We ran LAK on r²SCAN geometries on an O atom (bonded to 1 In and 2 Ga; 3.93 Å from the defect) at interstitial H (charge +1; as a hydroxyl; nearest metals Ga at 2.3 Å, In at 2.5 Å, In at 2.8 Å, In at 3.1 Å and Zn at 3.2 Å) in amorphous InGaZnO4 generated with a cooling rate of 3 K/ps (remark: such values missed their lab check; a learned potential made the glass) and found that its quadrupole coupling C_Q of ¹⁷O is 2.21 MHz. When an O atom (bonded to 2 In, 1 Ga and 1 Zn; 3.72 Å from the defect) at interstitial H (charge +1; as a hydroxyl; nearest metals Zn at 2.3 Å, In at 2.5 Å, Zn at 2.6 Å, In at 2.7 Å and Zn at 3.2 Å) in amorphous 1:1:2 indium-gallium-zinc oxide is calculated with LAK on r²SCAN geometries (remark: such values missed their lab check; a learned potential made the glass), the quadrupole coupling C_Q of ¹⁷O is 2.69 MHz. We ran LAK on r²SCAN geometries on an O atom (bonded to 2 In, 2 Ga and 1 Zn; 4.00 Å from the defect) at interstitial H (charge -1; as a hydroxyl; nearest metals Ga at 2.4 Å, Ga at 2.7 Å, In at 2.7 Å, Ga at 2.8 Å and Ga at 3.1 Å) in amorphous In-Ga-Zn oxide (In:Ga:Zn = 2:1:1) (remark: such values missed their lab check; a learned potential made the glass; the structure isn't a minimum in HSE06; it may ionize in a larger cell; metals trap two of the electrons, and in HSE06 such forms are almost never as stable as charge +1) and found that its quadrupole coupling C_Q of ¹⁷O is 3.06 MHz. We ran LAK on r²SCAN geometries on an O atom (bonded to 2 In, 1 Ga and 1 Zn at 1.88 to 2.31 Å) in amorphous In-Ga-Zn oxide (In:Ga:Zn = 4:2:3) (defect-free, quenched sample 3) (remark: such values missed their lab check; a learned potential made the glass) and found that its quadrupole coupling C_Q of ¹⁷O is 2.46 MHz. When an O atom (bonded to 1 In, 1 Ga and 1 Zn; 2.58 Å from the defect) at interstitial H (charge -1; as H on metal; nearest metals Ga at 1.5 Å, Ga at 2.7 Å, In at 2.8 Å, Ga at 3.0 Å and Ga at 3.0 Å) in amorphous 1:2:1 indium-gallium-zinc oxide is calculated with LAK on r²SCAN geometries (remark: such values missed their lab check; a learned potential made the glass; usually not the lowest form at this charge; includes a lasting rearrangement of the glass), the quadrupole coupling C_Q of ¹⁷O is 5.31 MHz. When an O atom (bonded to 4 In; 3.59 Å from the defect) at interstitial H (charge -1; as a hydroxyl; nearest metals Ga at 2.4 Å, In at 2.8 Å, In at 2.9 Å, In at 3.1 Å and Ga at 3.1 Å) in amorphous 3:2:1 indium-gallium-zinc oxide is calculated with r²SCAN (remark: such values missed their lab check; a learned potential made the glass; metals trap two of the electrons, and in HSE06 such forms are almost never as stable as charge +1; includes a lasting rearrangement of the glass), the quadrupole coupling C_Q of ¹⁷O is 4.54 MHz and the field-gradient asymmetry η is 0.32.